DFT results

GGA-PBEsol predicts that the (0001) face of lonsdaleite (C) (P6_3/mmc) (H-passivated thin film, t = 10.4 Å) has an ionization potential of 3.23 eV.
GGA-PBEsol gives Si5C(100) (Imm2) (film thickness 3.5 Å) an ionization potential of 5.21 eV.
LDA predicts that a two-dimensional crystal of HfS2 has an ionization potential of 7.06 eV.
LAK predicts that the (100) surface of In5As2Sb3 (I-4m2) (9.2 Å film) has an ionization potential of 4.83 eV.
GGA-PBE gives In2GaAs3(100) (I-4m2) (film thickness 4.2 Å) an ionization potential of 5.02 eV.
PBE+D4 predicts that Ba3P4(010) (Fdd2) (film thickness 4.6 Å) has an ionization potential of 2.64 eV.
GGA-PBE predicts that the (100) surface of Na3BiO4 (I-42m) (10.5 Å film) has an ionization potential of 5.86 eV.
HSE06@PBE predicts that vacancy-ordered double perovskite Cs2HfCl6(111) (film thickness 6.0 Å) has an ionization potential of 7.83 eV.